Calculated properties

We ran DFT (PBEsol) on neutral H(i) in NiKFr2F6 (I4/mmm, #139) (30-atom host supercell, chemical potentials taken from the elemental phases) and found that its formation energy is 2.24 eV.